Calculated properties

LDA predicts that Pt on the Ag site (12-fold site) in Ag2Al5Cu3 (Cm, #8) (25% Pt-doped) has a density of states within about 0.4 eV of the Fermi level of 0.240 states/eV per atom. HSE06 predicts that Pb substituting for Al in Cu2ZnAlSe4 (I-42m) (1 in 4) has a density of states within about 0.4 eV of the Fermi level of 0.373 states/eV per atom. HSE06 predicts that the neutral Sn self-interstitial in AuCuSn2 (P1, #1) (cell size N_atoms = 24) has a density of states within about 0.4 eV of the Fermi level of 0.314 states/eV per atom. r²SCAN gives Al on the Ga site (site 3 of 7) in Ga13Mg3 (Amm2, #38) (site fraction 1/26) a density of states within about 0.4 eV of the Fermi level of 0.342 states/eV per atom. r²SCAN+D3(BJ)-ATM predicts that Mo3VS7Te (Pm) has a density of states within about 0.4 eV of the Fermi level of 0.357 states/eV per atom. r²SCAN+rVV10 gives Pt on the Ni site in CoCuNiTi (F-43m, #216) (site fraction 1/8) a density of states within about 0.4 eV of the Fermi level of 0.528 states/eV per atom. vdW-DF2 predicts that Pt substituting for Co (site 2 of 3) in Ti6Co5Cu (Immm) (1 in 10) has a density of states within about 0.4 eV of the Fermi level of 1.193 states/eV per atom, a spin polarisation near the Fermi level of 15.55 %, a net spin moment of the cell of 7.113 μB and a largest spin moment on one atom of 0.888 μB. SOGGA gives Ag3BiCa4 (R-3m, #166) a density of states within about 0.4 eV of the Fermi level of 0.527 states/eV per atom. GGA-PBEsol predicts that Si on the Al site (8-fold site) in Al4MoRu5 (P4/mmm, #123) (site fraction 1/16) has a density of states within about 0.4 eV of the Fermi level of 0.667 states/eV per atom. rev-vdW-DF2 predicts that Al3Ge2La (P63/mmc, #194) (remark: doubtful) has a density of states within about 0.4 eV of the Fermi level of 0.425 states/eV per atom. optPBE-vdW predicts that a neutral Pd vacancy in PdZn3 (I4/mmm, #139) (cell size N_atoms = 36) has a density of states within about 0.4 eV of the Fermi level of 0.243 states/eV per atom. rVV10 gives Se on the Si site in 1T-silicon ditelluride (P-3m1, #164) (11.1% Se-doped) a density of states within about 0.4 eV of the Fermi level of 0.533 states/eV per atom. HSE06 gives Ba on the Ca site in CaO4Ti2 (Cmcm, #63) (16.7% Ba-doped) a density of states within about 0.4 eV of the Fermi level of 0.038 states/eV per atom. vdW-DF2 gives Mo2V2S5Se3 (Pm) a density of states within about 0.4 eV of the Fermi level of 0.559 states/eV per atom. GGA-PBEsol predicts that a neutral C interstitial in Sc5CSe4 (I4/m) (30-atom cell) has a density of states within about 0.4 eV of the Fermi level of 0.408 states/eV per atom. r²SCAN+SOC gives Al3Ga2N3P2 (R3m, #160) a density of states within about 0.4 eV of the Fermi level of 0.058 states/eV per atom.